Computed values

| Crystal | Space group | Method | Remark | C44 [GPa] | Poisson's ratio (Hill) | Longitudinal sound speed in the polycrystalline material [km/s] | Isotropic aggregate VS [km/s] | Debye temperature from elastic constants [K] |
|---|---|---|---|---|---|---|---|---|
| Ba2ZnCd | P4/mmm | PET-OMat-S (machine-learned potential) | - | 15.87 | 0.224 | 2.808 | 1.676 | 165.5 |
| aluminum thiophosphate (AlPS4) | I-4, No. 82 | PET-OMAD-S (machine-learned potential) | - | 26.11 | 0.234 | 4.389 | 2.588 | 304.6 |
| La2Pd2PBiO2 | P4mm | SevenNet-0 (machine-learned potential) | doubtful: it relaxed to a cell whose proportions differ from the given one's by over 8% | 16.25 | 0.330 | 3.366 | 1.694 | 205.6 |
| CdSnSSe | P-6m2 | PET-MAD-S 1.6 (machine-learned potential) | - | 12.10 | 0.363 | 3.738 | 1.731 | 201.6 |
| Nb6WZn | I4/mmm, No. 139 | PET-OMat-S (machine-learned potential) | - | 22.95 | 0.416 | 4.694 | 1.777 | 230.5 |
| Zr6Ga2Al | P-62m, No. 189 | PET-OMAD-S (machine-learned potential) | - | 47.36 | 0.349 | 4.673 | 2.250 | 276.1 |
| Ba2Al7Sn | P-4m2 | PET-OMat-S (machine-learned potential) | - | 36.74 | 0.270 | 4.638 | 2.603 | 295.6 |
| Hg2OTe | I-42d | PBEsol | - | 16.35 | 0.443 | 2.798 | 0.892 | 104.3 |